compound & space group & system & theory & near-Fermi-level density of states (DOS, window half-width ≈ 0.2 eV) [states/eV per atom] & average band velocity magnitude at E$_F$ [10⁵ m/s] & E(ε) − E(0) [meV per atom] & average in-plane stress (tensile positive) [GPa] \\
\hline
CaLa$_2$Zn & P4/mmm, No. 123 & (100) biaxial strain, ε = +0.8% & DFT (r2SCAN) & 1.085 & 2.564 & 0.565 & 0.315 \\